binary-encounter-Bethe (BEB) theory on G0W0 levels//ωB97X-D3(BJ) predicts that gaseous SiMe(OEt) (name: ethoxo(methyl)silicon) (remark: not checked against measurements) has a k_ion (Maxwellian electrons, k_BT = 2 eV) of 5.2e-16 m³/s, a k_ion (Maxwellian electrons, k_BT = 3 eV) of 3.6e-15 m³/s, a k_ion (Maxwellian electrons, k_BT = 5 eV) of 2.1e-14 m³/s and a k_ion (Maxwellian electrons, k_BT = 10 eV) of 1e-13 m³/s.

binary-encounter-Bethe (BEB) theory on G0W0 levels//ωB97X-D3(BJ) predicts that gaseous ZnMe(dmae) (name: (2-dimethylaminoethoxo)(methyl)zinc) (remark: not checked against measurements) has a k_ion (Maxwellian electrons, k_BT = 2 eV) of 5.3e-16 m³/s, a k_ion (Maxwellian electrons, k_BT = 3 eV) of 4e-15 m³/s, a k_ion (Maxwellian electrons, k_BT = 5 eV) of 2.6e-14 m³/s and a k_ion (Maxwellian electrons, k_BT = 10 eV) of 1.4e-13 m³/s.